First-principles data

Q: What does r²SCAN + T-matrix and Boltzmann transport give for Si<sub>Al</sub> in B3 AlAs (charge +1, no free-carrier scattering, 1e20 defects/cm³) (remark: this method missed its lab check on dopants that give free carriers)?
A: The lattice thermal conductivity at 300 K (with only the defect's mass change) is 100 W/(m K).

Task: estimate the HSE06 (partly with r²SCAN force constants) + T-matrix and Boltzmann transport result for Ir<sub>C</sub> in 3C-SiC (charge +1, no free-carrier scattering) (remark: the same calculation in r2SCAN missed its lab check on dopants that give free carriers; the defect's scattering is probably a little low; from a small supercell, whose images affect the defect strongly).
Answer: lattice thermal conductivity at 300 K (1e17 defects/cm³) 538 W/(m K), lattice thermal conductivity at 300 K (1e18 defects/cm³) 517 W/(m K), lattice thermal conductivity at 300 K (1e19 defects/cm³) 406 W/(m K) and lattice thermal conductivity at 300 K (1e20 defects/cm³) 170 W/(m K)

Task: estimate the r²SCAN + T-matrix and Boltzmann transport result for a vacancy on N's site in wurtzite GaN (space group P63mc) (charge +3, no free-carrier scattering, 1e20 defects/cm³, averaged over directions) (remark: this method missed its lab check on dopants that give free carriers; the defect's scattering is probably a little low; a lower structure may have been missed; this charge state may not be the stable one).
Answer: lattice thermal conductivity at 300 K (free paths limited by boundaries to 20 nm) 14.7 W/(m K), lattice thermal conductivity at 300 K (free paths limited by boundaries to 100 nm) 29.7 W/(m K) and lattice thermal conductivity at 300 K (free paths limited by boundaries to 1000 nm) 52.2 W/(m K)

Task: estimate the HSE06 (partly with r²SCAN force constants) + T-matrix and Boltzmann transport result for Co on Al's site in zinc-blende AlP (space group F-43m) (charge -1, 3 unpaired electrons, no free-carrier scattering, 1e20 defects/cm³) (remark: the same calculation in r2SCAN missed its lab check on dopants that give free carriers; the defect's scattering is probably a little low; leaves out scattering by the defect's spin or reorientation).
Answer: lattice thermal conductivity at 300 K (with only the defect's force-constant change) 91.5 W/(m K)

Q: What does HSE06 (partly with r²SCAN force constants) + T-matrix and Boltzmann transport give for Cl on O's site in alpha-Al2O3 (space group R-3c) (charge +1, no free-carrier scattering, 1e20 defects/cm³, averaged over directions) (remark: the same calculation in r2SCAN missed its lab check on dopants that give free carriers)?
A: The lattice thermal conductivity at 300 K (with only the defect's mass change) is 36.0 W/(m K).

Task: estimate the PBEsol (partly with r²SCAN force constants) + T-matrix and Boltzmann transport result for C<sub>i</sub> in wurtzite AlN (charge +2, no free-carrier scattering, averaged over directions) (remark: the same calculation in r2SCAN missed its lab check on dopants that give free carriers; the defect's scattering is probably a little low; from a small supercell, whose images affect the defect strongly).
Answer: lattice thermal conductivity at 300 K (1e17 defects/cm³) 311 W/(m K), lattice thermal conductivity at 300 K (1e18 defects/cm³) 301 W/(m K), lattice thermal conductivity at 300 K (1e19 defects/cm³) 239 W/(m K), lattice thermal conductivity at 300 K (1e20 defects/cm³) 115 W/(m K) and lattice thermal conductivity at 300 K (1e21 defects/cm³) 37.7 W/(m K)

Task: estimate the r²SCAN + T-matrix and Boltzmann transport result for C<sub>N</sub> in BN (space group F-43m) (charge -1, no free-carrier scattering) (remark: this method missed its lab check on dopants that give free carriers; the defect's scattering is probably a little low).
Answer: lattice thermal conductivity at 300 K (1e17 defects/cm³) 814 W/(m K), lattice thermal conductivity at 300 K (1e18 defects/cm³) 814 W/(m K), lattice thermal conductivity at 300 K (1e19 defects/cm³) 813 W/(m K), lattice thermal conductivity at 300 K (1e20 defects/cm³) 799 W/(m K) and lattice thermal conductivity at 300 K (1e21 defects/cm³) 701 W/(m K)

Task: estimate the r²SCAN + T-matrix and Boltzmann transport result for C<sub>B</sub> in cubic BAs (space group F-43m) (charge +1, no free-carrier scattering, 1e20 defects/cm³) (remark: this method missed its lab check on dopants that give free carriers).
Answer: lattice thermal conductivity at 300 K (with only the defect's mass change) 1450 W/(m K) and lattice thermal conductivity at 300 K (with only the defect's force-constant change) 693 W/(m K)

Q: What does HSE06 (partly with r²SCAN force constants) + T-matrix and Boltzmann transport give for Ge<sub>Si</sub> in diamond cubic Si (space group Fd-3m) (neutral, 1e20 defects/cm³) (remark: the same calculation in r2SCAN missed its lab check)?
A: The lattice thermal conductivity at 300 K (with only the defect's mass change) is 110 W/(m K) and the lattice thermal conductivity at 300 K (with only the defect's force-constant change) is 172 W/(m K).

Q: What does r²SCAN + T-matrix and Boltzmann transport give for N<sub>O</sub> in ZnInGaO<sub>4</sub> (space group R3m) (ordered model, (3 Ga + 1 Zn)-coordinated O site, charge -1, no free-carrier scattering, 1e20 defects/cm³) (remark: this method missed its lab check on dopants that give free carriers; the defect's scattering is probably a little low; the real, disordered material conducts heat much less well)?
A: The lattice thermal conductivity at 300 K (perpendicular to c) is 26.3 W/(m K) and the lattice thermal conductivity at 300 K (along c) is 19.0 W/(m K).

Q: What does r²SCAN + T-matrix and Boltzmann transport give for Ge<sub>In</sub> in w-InN (charge +1, no free-carrier scattering, 1e20 defects/cm³, averaged over directions) (remark: this method missed its lab check on dopants that give free carriers)?
A: The lattice thermal conductivity at 300 K (with only the defect's mass change) is 89.7 W/(m K).

Task: estimate the PBEsol (partly with r²SCAN force constants) + T-matrix and Boltzmann transport result for S<sub>O</sub> in bromellite (BeO) (neutral, averaged over directions) (remark: the same calculation in r2SCAN missed its lab check).
Answer: lattice thermal conductivity at 300 K (1e17 defects/cm³) 371 W/(m K), lattice thermal conductivity at 300 K (1e18 defects/cm³) 367 W/(m K), lattice thermal conductivity at 300 K (1e19 defects/cm³) 340 W/(m K), lattice thermal conductivity at 300 K (1e20 defects/cm³) 221 W/(m K) and lattice thermal conductivity at 300 K (1e21 defects/cm³) 91.6 W/(m K)